Computed values

Crystal	Space group	System	Method	Remark	Result
3C-CSi	-	P incorporated on the Si sublattice	DD-RSH-CAM	a further charge may be stable; this method missed its lab check	most positive stable charge state 1 e; lowest charge state that is stable 0.00 e
Au2 cluster adsorbed on monolayer WS2	-	unreacted with the surface	HSE06+D3(BJ)//r2SCAN+rVV10	the same calculation in r2SCAN+rVV10 missed its lab check	energy of the heaped or upright form less the flat-lying form -0.54 eV
NiAl intermetallic	Pm-3m	Au diffusion by exchange with a vacancy, on Al's site, paired with a vacancy of Al	DFT-r2SCAN	-	Bader atomic charge of gold in the transition-state configuration -0.45 e; transition-state gold magnetic moment 0.0 μ_B; defect relaxation volume in the saddle-point configuration 4.9 Å3; nearest gold-nickel distance at the transition state 2.42 Å; nearest gold-aluminum distance at the transition state 3.13 Å
thermal ALD of cobalt films on Co(0001) from Co(CO)3(NO), with H2O as the second reactant	-	doses: 10 Pa for 2 s then 100 Pa for 10 s, with 5 s purges	a mean-field microkinetic model on rev-vdW-DF2 (worse than guessing on published processes)	this model missed its lab check; may miss an oxide, with no Hubbard U; the model has no sink for the precursor's carbon, so any that stays limits growth; no growth of Co, with solid CoN (which is unstable to its elements at 300 °C, and so stands for an impure film) favoured; that may be false, as this functional puts deposition too far uphill	net Co deposition per ALD cycle at 100 °C 0.00 atoms/nm²
the gas-phase reaction ZrI2 → ZrI + I	-	-	r2SCAN-D4//PBE0-D3(BJ)	not checked against measurements; a ground state's spin is unsure; spin-orbit coupling is treated only roughly	DH_298 (bond dissociation enthalpy) 364.3 kJ/mol
(CH3)2NNH2 adsorbed on the Mo(110) surface precovered with 1.8 × 10^14 CH2CHCHCH2/cm²	-	1.12 nm² cell	rev-vdW-DF2	this method missed its lab check on clean surfaces	binding energy to the surface (negative if bound) -1.37 eV; ΔΔE_ads vs. clean surface (positive = weaker binding) 0.41 eV
gaseous Ge(O)H	-	name: hydridooxogermanium	ωB97M-V//ωB97X-D3(BJ)	spin-contaminated	E(cation, rearranged minimum) − E(cation, neutral geometry) -4.55 eV
an antiparallel bilayer of Bi2Se3 on InSe sliding from AbbA BaCbA to AbbA CbAcB stacking	-	sites lettered from the bottom, anions in capitals, strained to a common lattice	r2SCAN+rVV10	not checked against measurements	sliding barrier (out of AbbA CbAcB stacking) 23.49 meV per unit cell; sliding barrier per area (out of AbbA CbAcB stacking) 1.636 meV/Å²; sliding barrier (out of AbbA BaCbA stacking) 17.27 meV per unit cell; peak interlayer shear stress (out of AbbA CbAcB stacking) 356 MPa
gas-phase reaction AsH2(OMe) → AsH + MeOH	-	-	PBE0-D3(BJ)	not checked against measurements; the products need a change of spin	enthalpy of activation, ΔH‡, at T = 298 K for one step 206.0 kJ/mol; ΔS‡ (298 K, 1 bar), one step 6 J/(mol K)
hexagonal GaN	-	O interstitial, charge +1, 1 unpaired electron	HSE06 (partly with r2SCAN force constants) + T-matrix	not checked against measurements; the defect's scattering is probably a little low; a weak resonance can come from the cell's size; leaves out scattering by the defect's spin or reorientation; from a small supercell, whose images affect the defect strongly	ν_res for phonon scattering 3.7 THz
polar dissociation of an isolated SiF2Cl2 molecule to SiFCl2⁺ and F⁻ by electron impact	-	-	PBE0-D3(BJ)//ωB97X-D3(BJ)	not checked against measurements	thermochemical threshold E_th(0 K) 11.52 eV
Ti(cyclo[CCHCHCHCHCH])(C6H6) adsorbed on Si-terminated TiSi(210) (axes b < c < a)	-	-	rev-vdW-DF2	this method missed its lab check	formation energy referenced to solid Ti and gas-phase CH4 and H2 11.15 eV
wurtzite GaN with Sc on 16.7% of the cation sites	-	(0001) film at +2% biaxial strain, one quasi-random Ga40Sc8N48 cell	r2SCAN+rVV10	not checked against measurements	longitudinal wave velocity along the c axis at constant electric displacement 7.31 km/s
shorted MFM stack of RuAl(110)/o-Hf0.5Zr0.5O2(001) (Pca21)/RuAl(110)	-	8 cation planes thick, ordered alloy, CsCl-type RuAl strained to fit the film, abrupt single-domain model, polarization counted from cubic fluorite, polarized from bottom to top, with one O vacancy in the outermost layer at the bottom interface, one per 79 Å², neutral cell	RPBE on r2SCAN+rVV10 geometries	not checked against measurements	uncorrected vacancy formation energy referenced to O2 at 0 K 3.18 eV
wurtzite ZnO	P63mc	interstitial H, in its lowest form at each charge	DD-r2SCAN	not checked against measurements	min eig(P_ij), elastic dipole tensor, q = +1, E_F − E_VBM = 0 (positive for expansion) 8.3 eV; middle principal elastic dipole moment at charge +1, Fermi level at VBM (sign convention: positive expands the crystal) 9.0 eV; most positive principal value of the elastic dipole tensor for charge state +1, Fermi level pinned at the VBM (positive for an expansive defect) 9.0 eV
amorphous In-Ga-Zn oxide (In:Ga:Zn = 1:3:2)	-	Ga atom (bonded to 4 O; 3.23 Å from the defect) at interstitial H (charge -1; as H on metal; nearest metals Zn at 1.6 Å, In at 2.1 Å, Ga at 2.4 Å, Ga at 3.1 Å and Ga at 3.2 Å)	DFT-r2SCAN	such values missed their lab check; a learned potential made the glass; usually not the lowest form at this charge; includes a lasting rearrangement of the glass	quadrupole interaction constant C_Q of the ⁷¹Ga nucleus 18.6 MHz; η_Q 0.77
NO⁻ formation via the gas-phase ion-pair process Rh(NO) + e → NO⁻ + Rh⁺ + e	-	-	ωB97M-V//ωB97X-D3(BJ)	not checked against measurements; unsure, as CCSD(T) disagrees; an atom's spin-orbit lowering may be too small	thermochemical threshold E_th(0 K) 9.25 eV
clean Si(111)-2×2 with adatoms	-	band of the symmetric B-H stretch of BH2 bonded to Si (one mode per cell) at the reacting site after the step BH3(g) → BH2* + H* (at an adatom and the nearest rest atom (bare Si and bare Si)), 1.5 nm² cell	DFT-PBEsol	not checked against measurements; the product may have lower forms	infrared intensity per cell for polarization perpendicular to the surface 8.2 km/mol
gas-phase reaction Ag(acnac) → Ag + acnac	-	acnac: 4-methylamino-3-penten-2-onato	a collision-limit estimate on CCSD(T)//PBE0-D3(BJ)	not checked against measurements	log10 of an upper bound on the high-pressure rate constant in s⁻¹ at 200 °C -7.5; log10 of an upper bound on the high-pressure rate constant in s⁻¹ at 300 °C -3.2; log10 of an upper bound on the high-pressure rate constant in s⁻¹ at 400 °C -0.2
CH2* dissociation to CH* + H* over the Ru/Si-terminated CsCl-type RuSi(110) slab	-	-	optB88-vdW//rev-vdW-DF2	not checked against measurements	ΔE of reaction with adsorbates at infinite separation 0.05 eV
gaseous TiCpMe⁺	-	cation of: (cyclopentadienyl)(methyl)titanium	ωB97M-V//ωB97X-D3(BJ)	-	ground-state 2S + 1 value 2
the reaction Ru(CH2CHCHCH2)(PhEt)* → Ru(PhEt)* + CH2CHCHCH2* on Ru(0001) precovered with 7.5 H per nm²	-	1.59 nm² cell, PhEt: ethylbenzene	harmonic transition-state theory on optB88-vdW//rev-vdW-DF2	the same calculation in rev-vdW-DF2 missed its lab check on clean surfaces' barriers; the barrier may be far too high, as the path may not begin at the reactant's lowest pose; DFT didn't follow the whole path; may be too fast, as any rise to the separated fragments isn't counted	log10 of the forward rate constant in s⁻¹ at 200 °C 2.0; log10 of the forward rate constant in s⁻¹ at 300 °C 3.9; log10 of the forward rate constant in s⁻¹ at 400 °C 5.2; log10 of the reactive sticking coefficient at 300 °C, neglecting site blocking by the layer 0.0
an O vacancy near the interface of SiO2 on Si(111)	-	5.6 Å into the amorphous SiO2 from interface 2, at a site bonded to 2 Si	DFT-HSE06	one site in one model; one charge is only metastable; this method missed its lab check	(+2/+1) charge transition level above the Si VBM -0.15 eV; depth of the (+2/+1) transition level below the Si conduction band edge 1.27 eV; +2/+1 trap level above the valence band edge of amorphous SiO2 3.43 eV; CTL (+2/+1) depth below the a-SiO2 CBM 4.04 eV; (+2/0) charge transition level above the Si VBM -1.25 eV; depth of the (+2/0) transition level below the Si conduction band edge 2.38 eV
monolayer MoS2, with one top S in 16 missing	-	etch step HBr(g) → Br (on 1 Mo) + H (on 2 Mo) (HBr splitting its H-Br bond, starting over Mo and S), 1.40 nm² cell	transition-state theory on RPBE//r2SCAN+rVV10	not checked against measurements	log10 of the reaction rate per free site (s⁻¹) from the gas at 1 Torr and 25 °C -11.9; log10 of the reaction rate per free site (s⁻¹) from the gas at 1 Torr and 250 °C -5.4; log10 of the reaction rate per free site (s⁻¹) from the gas at 1 Torr and 600 °C -1.7